DFT results

When Y2Fe2GaGe2Si in P1 is calculated with r²SCAN, the enthalpy of formation is -0.59 eV atom⁻¹.